With DFT (PBEsol), we obtain for the (11-20) face of hafnium zirconium bismuth phosphide (Hf3ZrBi2P2) (P3m1) (film thickness 7.6 Å) a surface energy σ of 1.63 J m⁻².